C14H11ClN2OS (space group P-1) was studied in r2SCAN+rVV10 shifted to the HSE06 gap, where its refractive index at 589 nm in a direction 24° from the a axis equals 1.62, its refractive index at 589 nm in a direction 31° from the b axis equals 2.05 and its refractive index at 589 nm at 58° to the c axis equals 2.22.